Calculated properties

At the RPBE level, [1-100] symmetric tilt grain boundary with (22-43) boundary plane in hcp Ru (remark: the same calculation in r2SCAN missed its lab check) shows an excess energy of the grain boundary per unit area of 1.931 J m-2.
At the DFT (r2SCAN) level, the Σ5 [001](310) symmetrical tilt boundary in face-centered cubic aluminum (remark: this method missed its lab check) shows an excess energy of the grain boundary per unit area of 0.631 J m-2 and an excess volume per unit area of 0.43 Å.
At the DFT (r2SCAN) level, the asymmetric 46.4° grain boundary (12 -11 5)/(16 -3 -5) (Σ29) in fcc Ir (remark: not checked against measurements) shows an excess energy of the grain boundary per unit area of 1.91 J m-2.
According to DFT (PBEsol), the Σ5 (210)[001] symmetric tilt grain boundary in rock-salt TaC (remark: not checked against measurements) has an excess energy of the grain boundary per unit area of 2.170 J m-2.
According to DFT (r2SCAN), the Σ79 (11 1 6)[11-2] symmetric tilt grain boundary in bcc W (remark: this method missed its lab check) has an excess energy of the grain boundary per unit area of 3.038 J m-2 and an excess volume per unit area of 0.37 Å.
According to DFT (PBEsol), the Σ13 (320)[001] symmetric tilt grain boundary in CsCl-type RuAl (remark: not checked against measurements; may depend on the cell's size) has an excess energy of the grain boundary per unit area of 1.536 J m-2.
According to DFT (r2SCAN), the asymmetric 29° grain boundary (3 -1 0)/(-1 1 0) in δ-Ni2Si (remark: not checked against measurements; may depend on the cell's size) has an excess energy of the grain boundary per unit area of 0.98 J m-2.
According to DFT (r2SCAN), the Σ59 (553)[1-10] symmetric tilt grain boundary in fcc Ag (remark: this method missed its lab check) has an excess energy of the grain boundary per unit area of 0.474 J m-2 and an excess volume per unit area of 0.32 Å.
At the DFT (PBEsol) level, the asymmetric 33.3° tilt grain boundary about [111], (-1 7 -6)/(-2 3 -1) in fcc Rh (remark: not checked against measurements) shows an excess energy of the grain boundary per unit area of 1.81 J m-2.
According to DFT (r2SCAN), the Σ9 (552)/(-1-12) asymmetrical [1-10] tilt grain boundary in fcc copper (remark: this method missed its lab check; may depend on the cell's size) has an excess energy of the grain boundary per unit area of 0.834 J m-2 and an excess volume per unit area of 0.17 Å.
According to DFT (r2SCAN), the Σ11 (110) twist grain boundary in bcc Ta (remark: this method missed its lab check) has an excess energy of the grain boundary per unit area of 0.707 J m-2 and an excess volume per unit area of 0.09 Å.
At the DFT (PBEsol) level, the Σ21 (4-21)[11-2] symmetric tilt grain boundary in CsCl-type NiAl (remark: not checked against measurements) shows an excess energy of the grain boundary per unit area of 1.162 J m-2.
At the RPBE level, the twin boundary on (10-12) in WC-type MoP (remark: not checked against measurements) shows an excess energy of the grain boundary per unit area of 1.189 J m-2.
At the DFT (PBEsol) level, the asymmetric 35° grain boundary (4 -7 7)/(-8 -3 3) in D022 Al3Ti (remark: not checked against measurements) shows an excess energy of the grain boundary per unit area of 1.44 J m-2.
According to RPBE, the Σ11 (110)/(-7 -7 12)[1-10] asymmetric tilt grain boundary in bcc Mo (remark: the same calculation in r2SCAN missed its lab check) has an excess energy of the grain boundary per unit area of 1.903 J m-2.
According to DFT (PBEsol), the Σ5 (310)[001] symmetric tilt grain boundary in diamond-cubic C (remark: not checked against measurements) has an excess energy of the grain boundary per unit area of 2.550 J m-2.